Calculated properties

* orthorhombic AsHfNi4P [Cmmm, No. 65]: revTPSS (remark: doubtful: it includes the strain energy of another functional's geometry) energy of mixing from HfNi4As2 and HfNi4P2 in the P42/mnm structure 6.641 meV/atom
* orthorhombic FeMnNi9Pt [Amm2, No. 38]: LDA density of states within about 0.4 eV of the Fermi level 1.228 states/eV per atom, spin polarisation near the Fermi level -26.89 %, largest spin moment on one atom 2.919 μB
* Ge3Si3N8 [Imm2], neutral O interstitial, 28-atom cell: HSE06@PBE calculated widest gap near the Fermi level 2.350 eV, calculated gap between filled and empty levels 2.350 eV
* tetragonal BrClNa2 [P4/mmm, No. 123]: PBEsol transverse speed of sound in a polycrystal 2.209 km/s, elastic Debye temperature 253.6 K
* tetragonal La8PbSn5 [I-4, No. 82]: MACE-MPA-0 (machine-learned potential) volume 33.7 Å³ per atom
* monoclinic Au5CuSn6 [C2/m, No. 12]: r²SCAN density of states within about 0.4 eV of the Fermi level 0.364 states/eV per atom
* monoclinic S8Ti3Zr [P2/m, No. 10]: LDA formation energy -1.63 eV per atom
* CdCl4Mg, neutral vacancy on the Cl sublattice (VCl) (next to 1 Cd and 2 Mg) in a sheet, 24 atoms/cell: HSE03 (remark: doubtful) ionization energy 5.44 eV
* Mg2SiO4 [P-3m1], N substituting for O (site 2 of 2), 1 in 24: PBEsol lattice constant a 5.958 Å, lattice constant c 4.808 Å, mean distance from the doped site to its nearest neighbour 1.738 Å, change in volume per atom 0.583 %
* rock-salt hafnium carbide(0 0 1) surface, 7.0 Å thick film: RPBE calculated band gap 0.00 eV
* hexagonal Ag3Ge(11-20) surface [P-6m2, No. 187], 5.7 Å thick film: PBE (remark: doubtful) density of states within about 0.2 eV of the Fermi level 0.316 states/eV per atom
* trigonal Al2AsGaSr [P3m1, No. 156]: r²SCAN lattice constant a 4.236 Å, lattice constant c 7.534 Å
* L10 FeNi [P4/mmm, No. 123]: PBE density of states within about 0.2 eV of the Fermi level 0.627 states/eV per atom, mean Fermi velocity 4.781 10⁵ m/s, spin polarisation near the Fermi level -49.37 %, largest spin moment on one atom 2.683 μB; vs lab value: Fe0.5Ni0.5 (alloy, Fm-3m): ordered moment = 2.54 μB (single crystal, for Fe, 300 K, disordered, neutron scattering)
* Mg2ZnO3 [C2/m], (100) surface, 6.4 Å film: PBE+D3(BJ) electron affinity 3.02 eV
* orthorhombic As2GaIn [Amm2, No. 38], neutral vacancy on the Ga sublattice (VGa) (site 2 of 2), pure-element reservoirs, 32-atom supercell: PET-MAD-S 1.6 (machine-learned potential) formation energy 3.63 eV
* monoclinic Al2As2GaSb [Cm, No. 8]: HSE06 calculated smallest direct gap 1.470 eV